Compound & Symmetry & Case & Functional & Remark & Result & experimental value \\
\hline
spinel Ge$_{2}$SiN$_{4}$ & - & -2.25% biaxial strain in the (001) plane & DFT-PBEsol & - & mass density 5.956 g/cc; average nearest-neighbour interatomic distance 1.830 Å; minimum first-shell coordination distance d$_{min}$ of N 1.780 Å; longest N bond length in the first coordination shell 2.010 Å; out-of-plane strain normal to (001) 1.773 % & - \\
BeCdGe$_{2}$As$_{4}$ & I$\bar{4}$2m & - & DFT-r2SCAN & - & mass density 5.255 g/cc; average nearest-neighbour interatomic distance 2.348 Å; lattice parameter a 5.651 Å; c-axis lattice parameter 11.21 Å; mean distance between the cadmium site and the 4 closest atoms 2.583 Å & - \\
In$_{3}$AlGa$_{2}$P$_{3}$Sb$_{3}$ & P31m & P31m order with 33% unlike pairs & DFT-HSE06 & - & mass density 4.911 g/cc; average nearest-neighbour interatomic distance 2.494 Å; lattice parameter a 7.360 Å; c-axis lattice parameter 13.97 Å & - \\
Cr2Mn4Al3 & P-3m1 & - & DFT-PBEsol & - & mass density 6.497 g/cc; average nearest-neighbour interatomic distance 2.332 Å; lattice parameter a 4.045 Å; c-axis lattice parameter 7.299 Å; mean distance between the chromium site and the 14 closest atoms 2.630 Å & - \\
TiAsO$_{4}$F & C2/m & - & DFT-HSE06 & - & mass density 3.550 g/cc; average nearest-neighbour interatomic distance 1.743 Å; lattice parameter a 8.472 Å; lattice constant b 6.503 Å; c-axis lattice parameter 8.205 Å; conventional unit-cell parameter β 121.6 degrees & - \\
LaAu5 & P6/mmm & - & DFT-PBEsol & - & mass density 15.19 g/cc; average nearest-neighbour interatomic distance 2.850 Å; lattice parameter a 5.511 Å; c-axis lattice parameter 4.669 Å; mean distance between the lanthanum site and the 18 closest atoms 3.468 Å & - \\
TaAg$_{5}$ & P4/mmm & - & DFT-PBEsol & - & mass density 11.95 g/cc; average nearest-neighbour interatomic distance 2.832 Å; lattice parameter a 2.832 Å; c-axis lattice parameter 12.48 Å; mean distance between the silver site and the 12 closest atoms 2.865 Å & - \\
ordered PbHf$_{0.5}$Ti$_{0.5}$O$_{3}$ & P4/mmm & P4/mmm order with 67% unlike pairs & DFT-HSE06 & - & mass density 9.358 g/cc; average nearest-neighbour interatomic distance 2.148 Å & - \\
W (tungsten) & - & -1% uniaxial strain along [110] & DFT-r2SCAN & - & mass density 19.21 g/cc; average nearest-neighbour interatomic distance 2.732 Å; minimum first-shell coordination distance d$_{min}$ of W 2.732 Å; longest W bond length in the first coordination shell 2.755 Å; average transverse strain 0.274 % & unstrained W (Im-3m): density = 19.3 g/cm³ (bulk) \\
K$_{3}$AuS$_{2}$ & R32 & - & DFT-PBEsol & - & mass density 2.687 g/cc; average nearest-neighbour interatomic distance 2.682 Å; lattice parameter a 8.524 Å; c-axis lattice parameter 11.15 Å; mean distance between the potassium site and the 2 closest atoms 3.072 Å & - \\
BeHgGe$_{2}$As$_{4}$ & P1 & - & DFT-r2SCAN & - & mass density 6.044 g/cc; average nearest-neighbour interatomic distance 2.370 Å; lattice parameter a 6.892 Å; lattice constant b 6.897 Å; c-axis lattice parameter 8.006 Å & - \\
Au$_{3}$Ni$_{5}$ & I$\bar{4}$m2 & - & DFT-PBEsol & - & mass density 14.22 g/cc; average nearest-neighbour interatomic distance 2.571 Å; lattice parameter a 3.693 Å; c-axis lattice parameter 15.14 Å; mean distance between the gold site and the 12 closest atoms 2.653 Å & - \\
CoSCl & C2/m & - & rev-vdW-DF2 & - & mass density 4.003 g/cc; average nearest-neighbour interatomic distance 2.239 Å; lattice parameter a 11.23 Å; lattice constant b 3.231 Å; c-axis lattice parameter 5.872 Å; conventional unit-cell parameter β 99.91 degrees & - \\
cubic Laves phase PuPt$_{2}$ & - & - & DFT-PBEsol & - & mass density 19.19 g/cc; average nearest-neighbour interatomic distance 2.842 Å; lattice parameter a 7.601 Å; mean distance between the platinum site and the 6 closest atoms 2.687 Å & a = 7.631 Å (MgCu2 type) \\
BaCaCu8As4 & C2/m & - & DFT-r2SCAN & - & mass density 6.692 g/cc; average nearest-neighbour interatomic distance 2.529 Å; lattice parameter a 8.077 Å; lattice constant b 8.189 Å; c-axis lattice parameter 7.666 Å; conventional unit-cell parameter β 105.3 degrees & - \\
ScGaAl2N4 & Cm & - & DFT-HSE06 & - & mass density 4.035 g/cc; average nearest-neighbour interatomic distance 1.924 Å; lattice parameter a 10.18 Å; lattice constant b 6.488 Å; c-axis lattice parameter 7.566 Å; conventional unit-cell parameter β 132.2 degrees & - \\
Ca$_{3}$FeNb$_{2}$O$_{9}$ & P$\bar{3}$m1 & - & DFT-r2SCAN & - & mass density 4.526 g/cc; average nearest-neighbour interatomic distance 2.114 Å; lattice parameter a 5.586 Å; c-axis lattice parameter 6.867 Å; mean distance between the calcium site and the 12 closest atoms 2.797 Å & - \\
Co3IrNi2 & P2/m & - & DFT-r2SCAN & - & mass density 11.74 g/cc; average nearest-neighbour interatomic distance 2.463 Å; lattice parameter a 4.392 Å; lattice constant b 2.540 Å; c-axis lattice parameter 6.166 Å; conventional unit-cell parameter β 90.65 degrees & - \\
NiCo6Ag & P4/mmm & - & DFT-PBEsol & - & mass density 9.672 g/cc; average nearest-neighbour interatomic distance 2.457 Å; lattice parameter a 3.558 Å; c-axis lattice parameter 7.054 Å; mean distance between the silver site and the 12 closest atoms 2.555 Å & - \\
Na5AgAs2 & R-3m & - & DFT-PBEsol & - & mass density 3.309 g/cc; average nearest-neighbour interatomic distance 2.832 Å; lattice parameter a 5.029 Å; c-axis lattice parameter 25.62 Å; average Na-site bond length (first coordination sphere) 3.285 Å & - \\
FeGaAl & P42/mmc & - & DFT-r2SCAN & not the ground state & mass density 5.506 g/cc; average nearest-neighbour interatomic distance 2.475 Å; lattice parameter a 4.233 Å; c-axis lattice parameter 5.135 Å; mean distance between the iron site and the 10 closest atoms 2.494 Å & - \\
CdS (cadmium sulphide) & P3$_{1}$21 & - & DFT-PBEsol & - & mass density 5.460 g/cc; c-axis lattice parameter 9.435 Å; mean distance between the sulfur site and the 4 closest atoms 2.552 Å & CdS (wurtzite, zincblende): density = 4.82 g/cm³ (300 K) \\
AgCo$_{3}$Al$_{4}$ & P4/mmm & - & DFT-r2SCAN & - & mass density 6.535 g/cc; average nearest-neighbour interatomic distance 2.484 Å; lattice parameter a 2.811 Å; c-axis lattice parameter 12.63 Å; mean distance between the silver site and the 8 closest atoms 2.829 Å & - \\
Ag$_{5}$Au$_{3}$ & P4/mmm & - & DFT-r2SCAN & - & mass density 13.49 g/cc; average nearest-neighbour interatomic distance 2.888 Å; lattice parameter a 2.888 Å; c-axis lattice parameter 16.67 Å; average Au-site bond length (first coordination sphere) 2.983 Å & - \\
WNi$_{7}$ & Fm$\bar{3}$m & - & DFT-r2SCAN & - & mass density 11.09 g/cc; average nearest-neighbour interatomic distance 2.506 Å; lattice parameter a 7.088 Å; mean distance between the nickel site and the 12 closest atoms 2.506 Å & - \\
TiNiSi$_{4}$ & F222 & - & DFT-r2SCAN & - & mass density 4.640 g/cc; average nearest-neighbour interatomic distance 2.518 Å; lattice parameter a 4.635 Å; lattice constant b 7.903 Å; c-axis lattice parameter 8.556 Å; average Si-site bond length (first coordination sphere) 2.692 Å & - \\
C6FI2N3O6 & C2 & - & rVV10 & - & mass density 2.803 g/cc; average nearest-neighbour interatomic distance 1.392 Å; lattice parameter a 10.51 Å; lattice constant b 8.704 Å; c-axis lattice parameter 6.333 Å; conventional unit-cell parameter β 99.11 degrees & - \\
ordered ScRh$_{2}$Sn$_{0.5}$Ge$_{0.5}$ & P4/nmm & - & DFT-r2SCAN & - & mass density 9.213 g/cc; average nearest-neighbour interatomic distance 2.707 Å; lattice parameter a 4.264 Å; c-axis lattice parameter 13.74 Å; mean distance between the rhodium site and the 12 closest atoms 2.831 Å & - \\
Cd$_{6}$S$_{5}$Se & R3m & - & DFT-r2SCAN & - & mass density 4.851 g/cc; average nearest-neighbour interatomic distance 2.558 Å; lattice parameter a 4.194 Å; c-axis lattice parameter 61.59 Å; mean distance between the cadmium site and the 4 closest atoms 2.568 Å & - \\
V$_{2}$TeSe$_{6}$ & P$\bar{3}$1m & - & r²SCAN+D3(BJ) & - & mass density 5.729 g/cc; average nearest-neighbour interatomic distance 2.555 Å; lattice parameter a 6.426 Å; c-axis lattice parameter 5.701 Å; mean distance between the vanadium site and the 6 closest atoms 2.533 Å & - \\
HfMoS2Te2 & P3m1 & - & r²SCAN+D3(BJ) & - & mass density 6.989 g/cc; average nearest-neighbour interatomic distance 2.587 Å; lattice parameter a 3.516 Å; c-axis lattice parameter 13.18 Å; mean distance between the hafnium site and the 3 closest atoms 2.488 Å & - \\
Ca$_{2}$SnO$_{4}$ (calcium orthostannate) & Pnma & - & DFT-r2SCAN & - & mass density 3.981 g/cc; average nearest-neighbour interatomic distance 2.067 Å; lattice parameter a 11.56 Å; lattice constant b 6.822 Å; c-axis lattice parameter 5.560 Å; mean distance between the tin site and the 4 closest atoms 1.971 Å & - \\